Within r2SCAN+rVV10, β-tellurium(IV) oxide is found to have a mean Bader charge (Te) of 2.42 e and a mean Bader charge (O) of -1.21 e.

Nb2CeRb3O8 (P-3m1) was studied in r2SCAN+U, where its electron density of states mass equals 1.6 m_e, its effective density of conduction states at 300 K equals 5.3e+19 per cm³, its distance to the next conduction band of its spin equals 0.00 eV, its distance to the conduction bottom of the other spin equals 0.08 eV, its hole density of states mass equals 25 m_e and its effective density of valence states at 300 K equals 3.2e+21 per cm³.

BeYb2Si2O7 (P-421m) was studied in r²SCAN, where its nearest neighbours (Si–O) equals 1.60 Å, its nearest neighbours (Be–O) equals 1.65 Å and its nearest neighbours (Yb–O) equals 2.37 Å.

Ca2MnSnCl8 (P2/m) was studied in r2SCAN+U+rVV10, where its sizes of spin moments (with spin-orbit coupling, Mn) equals 4.51 μB.

Pt3CoSc4 (I4/mmm) was studied in r²SCAN, where its plasma frequency equals 4.62 eV, its rms Fermi velocity equals 5.21 ×10⁵ m/s, its resistivity times mean free path equals 13.0 ×10⁻¹⁶ Ω m², its lowest plasma frequency equals 4.35 eV, its highest plasma frequency equals 4.74 eV and its resistivity times mean free path along best axis equals 13.0 ×10⁻¹⁶ Ω m².

Au2PdSc8 (C2/m) was studied in r²SCAN, where its bulk modulus equals 81 GPa.

C20H16CoN6O10 (P-1) was studied in r2SCAN+rVV10, where its field gradient Vzz (Co) equals -10.8 ×10²¹ V/m², its field gradient's asymmetry (Co) equals 0.37, its quadrupole coupling size (Co) equals 110 MHz and its highest NQR line (Co) equals 23.3 MHz.

Within r²SCAN, V6Mo5Sb (Immm) is found to have a resistivity times mean free path along worst axis of 20.5 ×10⁻¹⁶ Ω m².

CrVO4-type iron orthovanadate was studied in r2SCAN+U, where its elastic constant (C11) equals 253 GPa, its elastic constant (C12) equals 85.7 GPa, its elastic constant (C13) equals 74.2 GPa, its elastic constant (C22) equals 136 GPa, its elastic constant (C23) equals 47.4 GPa and its elastic constant (C33) equals 155 GPa.

CuNi2Mn3P6O24 (P1) was studied in r2SCAN+U, where its magnetisation equals 0.34 T and its spin polarisation at Fermi level equals 100 %.

GaTaTiN (P-6m2) was studied in r²SCAN, where its volume equals 13.3 Å³ per atom.

BiCoO5As (P-1) was studied in r2SCAN+U, where its elastic constant (C11) equals 125 GPa, its elastic constant (C12) equals 48.6 GPa, its elastic constant (C13) equals 45.5 GPa, its elastic constant (C22) equals 116 GPa, its elastic constant (C23) equals 42.4 GPa and its elastic constant (C33) equals 135 GPa.

Ga8Ni3Sr3 (Immm) was studied in r²SCAN, where its interband ε2 (3 eV) equals 14 and its interband ε2 (5 eV) equals 6.3.

Within r²SCAN, TaRuMgO6 (P42nm) is found to have a shear modulus of 94.2 GPa, a Young's modulus of 244 GPa, a Poisson ratio of 0.29, a density of 6.72 g/cm³, a hydrostatic bulk modulus of 194 GPa and a universal anisotropy index of 1.8.

Within r2SCAN+rVV10, Bi5InSr2 (I4/mmm) is found to have a plasma frequency of 5.83 eV, a rms Fermi velocity of 8.80 ×10⁵ m/s, a resistivity times mean free path of 13.6 ×10⁻¹⁶ Ω m², a lowest plasma frequency of 5.49 eV, a highest plasma frequency of 5.99 eV and a resistivity times mean free path along best axis of 13.3 ×10⁻¹⁶ Ω m².

Within r²SCAN, Al2AuZr (Cmcm) is found to have an absorption of a small sphere in water (400 to 700 nm) of 13 μm²/μm³ and an absorption of a small sphere in water (700 to 1350 nm) of 4.9 μm²/μm³.

C10H32CuN2O14P4 (P-1) was studied in r2SCAN+rVV10 shifted to the HSE06 gap, where its refractive index at long wavelengths equals 1.55, its electronic permittivity equals 2.40, its refractive index at 589 nm equals 1.56, its birefringence at long wavelengths equals 0.034, its birefringence at 589 nm equals 0.036 and its Abbe number equals 83.

Within r2SCAN+U, MgMnO5P (Cc) is found to have a field gradient Vzz (Mg) of -2.68 ×10²¹ V/m², a field gradient's asymmetry (Mg) of 0.18, a quadrupole coupling size (Mg) of 12.9 MHz, a highest NQR line (Mg) of 3.84 MHz, a field gradient Vzz (Mn) of -2.72 ×10²¹ V/m² and a field gradient's asymmetry (Mn) of 0.61.

Within r2SCAN+rVV10, InCa2SrN (P4/mmm) is found to have an absorption of a small sphere in water (400 to 700 nm) of 17 μm²/μm³ and an absorption of a small sphere in water (700 to 1350 nm) of 14 μm²/μm³.

As measured, FeP4 (monoclinic, P21/c) has a band gap of 0.32 eV (300 K, thermal gap, twice the resistivity activation energy, resistivity vs temperature). iron tetraphosphide (FeP4) (P21/c) was studied in r²SCAN, where its calculated band gap equals 0.60 eV.

Within r²SCAN, SnPt9Hf2 (P4/mmm) is found to have an absorption of a small sphere in water (400 to 700 nm) of 7.8 μm²/μm³ and an absorption of a small sphere in water (700 to 1350 nm) of 2.1 μm²/μm³.

UH2I2Cl2 (C2/m) was studied in r2SCAN+rVV10, where its site moments (U) equals 1.87 μB and its site moments (Cl) equals -0.06 μB.

Cs3UPu2S6 (C2/m) was studied in r2SCAN+rVV10, where its volume equals 30.2 Å³ per atom.

Within r²SCAN, NbPdBa2O6 (Fm-3m) is found to have an interband ε2 (3 eV) of 1.4 and an interband ε2 (5 eV) of 5.9.